Sc₈Ni₂Zn (space group C2/m) | r2SCAN (remark: metallic, and in good metals electrons carry most of the heat) | ratio of bulk to shear moduli (K/G): 2.51 | vl: 5.05 km/s | vt: 2.58 km/s | average sound velocity: 2.89 km/s | θ_Debye: 312 K | minimum phonon thermal conductivity: 0.75 W m-1 K-1
LiSnF₅ (space group C2/c) | r2SCAN | ratio of bulk to shear moduli (K/G): 1.81 | vl: 3.07 km/s | vt: 1.73 km/s | average sound velocity: 1.93 km/s | θ_Debye: 237 K | minimum phonon thermal conductivity: 0.62 W m-1 K-1
Gd6IrO12 (space group R-3) | r2SCAN | ratio of bulk to shear moduli (K/G): 2.22 | vl: 5.36 km/s | vt: 2.84 km/s | average sound velocity: 3.18 km/s | θ_Debye: 392 K | minimum phonon thermal conductivity: 1.1 W m-1 K-1
RhPt₃Al₂ (space group Pmc2₁) | r2SCAN (remark: metallic, and in good metals electrons carry most of the heat) | ratio of bulk to shear moduli (K/G): 3.01 | vl: 4.77 km/s | vt: 2.29 km/s | average sound velocity: 2.57 km/s | θ_Debye: 315 K | minimum phonon thermal conductivity: 0.88 W m-1 K-1
Y₃SeS₂ (space group Immm) | r2SCAN (remark: metallic, and in good metals electrons carry most of the heat) | ratio of bulk to shear moduli (K/G): 2.09 | vl: 5.46 km/s | vt: 2.95 km/s | average sound velocity: 3.30 km/s | θ_Debye: 350 K | minimum phonon thermal conductivity: 0.81 W m-1 K-1
Sr₂CoRuSi₂ (space group P-4m2) | r²SCAN+rVV10 (remark: metallic, and in good metals electrons carry most of the heat) | ratio of bulk to shear moduli (K/G): 1.20 | vl: 4.20 km/s | vt: 2.64 km/s | average sound velocity: 2.90 km/s | θ_Debye: 301 K | minimum phonon thermal conductivity: 0.64 W m-1 K-1
ZrTi₂NiPd₃As₄ (space group Pm) | r2SCAN (remark: metallic, and in good metals electrons carry most of the heat) | ratio of bulk to shear moduli (K/G): 2.50 | vl: 5.19 km/s | vt: 2.65 km/s | average sound velocity: 2.97 km/s | θ_Debye: 346 K | minimum phonon thermal conductivity: 0.90 W m-1 K-1
La₂Ga₂Ge (space group Cmcm) | r2SCAN (remark: metallic, and in good metals electrons carry most of the heat) | ratio of bulk to shear moduli (K/G): 1.51 | vl: 4.48 km/s | vt: 2.66 km/s | average sound velocity: 2.94 km/s | θ_Debye: 299 K | minimum phonon thermal conductivity: 0.64 W m-1 K-1
Ti₄VZn (space group C2/m) | r2SCAN (remark: metallic, and in good metals electrons carry most of the heat) | ratio of bulk to shear moduli (K/G): 2.32 | vl: 5.93 km/s | vt: 3.10 km/s | average sound velocity: 3.47 km/s | θ_Debye: 407 K | minimum phonon thermal conductivity: 1.0 W m-1 K-1
Ba₂LaInSe₄ (space group P2/m) | r²SCAN+rVV10 | ratio of bulk to shear moduli (K/G): 1.93 | vl: 3.65 km/s | vt: 2.02 km/s | average sound velocity: 2.25 km/s | θ_Debye: 209 K | minimum phonon thermal conductivity: 0.42 W m-1 K-1
BaSi₇N₁₀ (space group Pc) | r2SCAN | ratio of bulk to shear moduli (K/G): 1.58 | vl: 9.40 km/s | vt: 5.51 km/s | average sound velocity: 6.11 km/s | θ_Debye: 798 K | minimum phonon thermal conductivity: 2.2 W m-1 K-1
LiEuAsS3 (space group P21/c) | r2SCAN | ratio of bulk to shear moduli (K/G): 1.64 | vl: 4.01 km/s | vt: 2.32 km/s | average sound velocity: 2.58 km/s | θ_Debye: 275 K | minimum phonon thermal conductivity: 0.62 W m-1 K-1